Within r2SCAN, triclinic calcium lanthanum ruthenium oxide Ca2LaRuO6 (No. 2) (remark: not the ground state) is found to have a theoretical Eg of 0.97 eV. Within PBEsol, orthorhombic MgZr3 intermetallic (No. 63) is found to have a lowest q = 0 optical phonon frequency ν_opt (minus sign if imaginary) of 68.38 cm^-1, a λep of 0.714 and an electronic mean free path at room temperature of 1.742 nm.